Computed values

We ran r2SCAN+D3(BJ) on barium strontium tin oxide (BaSrSn2O4) [Pmm2, orthorhombic] and found that its formation energy referenced to the Pmmn phases of SrSnO2 and BaSnO2 is 15.15 meV per atom.